r²SCAN molecular dynamics gives the recoil ejection of Si2HF3 from the surface of H-passivated Si(111) (initially one H per top-layer Si) with HF added at a coverage of 2.6 nm⁻² (1.15 nm² cell, 0 K, one simulation of a 15.97 eV kick along the outward normal to the whole Si2HF3 unit, which is anchored by 2 Si-Si bonds and whose Si sits 2.96 Å below the top atom) a Si2HF3 displacement along the outward normal at t = 80.8 fs of 3.51 angstrom.